Simulation summary

Task: estimate the PBEsol result for the (101) surface plane of tetragonal PtPb$_{4}$ (P4/nbm) (8.9 Å slab).
Answer: density of states N(E) averaged over approximately E$_{F}$ ± 0.2 eV 0.541 states/eV per atom

Task: estimate the PBEsol result for the (100) surface of CoCu (C2/m) (16.2 Å film).
Answer: density of states N(E) averaged over approximately E$_{F}$ ± 0.2 eV 0.911 states/eV per atom, spin polarization near the Fermi level -60.47 % and largest atomic spin magnetic moment 1.612 Bohr magnetons

Q: What does rev-vdW-DF2 give for the (10$\bar{1}$0) surface plane of hexagonal ScAgGe (P$\bar{6}$2m) (9.8 Å slab)?
A: The density of states N(E) averaged over approximately E$_{F}$ ± 0.2 eV is 0.577 states/eV per atom.

Q: What does PBE+D3(BJ) give for the (11$\bar{2}$0) surface plane of rhombohedral AgAl (R$\bar{3}$m) (7.3 Å slab)?
A: The density of states N(E) averaged over approximately E$_{F}$ ± 0.2 eV is 0.337 states/eV per atom.

Task: estimate the PBEsol result for the (110) surface plane of monteponite (CdO) (6.7 Å slab) (remark: doubtful).
Answer: density of states N(E) averaged over approximately E$_{F}$ ± 0.2 eV 0.145 states/eV per atom

Task: estimate the r2SCAN result for the (100) surface plane of monoclinic NiCu$_{5}$ (C2/m) (8.2 Å slab).
Answer: density of states N(E) averaged over approximately E$_{F}$ ± 0.2 eV 0.427 states/eV per atom

Q: What does PBEsol give for the (11$\bar{2}$0) surface plane of hexagonal AgIn (P$\bar{6}$m2) (4.8 Å slab) (remark: doubtful)?
A: The density of states N(E) averaged over approximately E$_{F}$ ± 0.2 eV is 0.541 states/eV per atom.

Q: What does PBE give for the (11-20) surface of TiNiSi4 (R-3m) (5.5 Å film)?
A: The density of states N(E) averaged over approximately E$_{F}$ ± 0.2 eV is 0.579 states/eV per atom.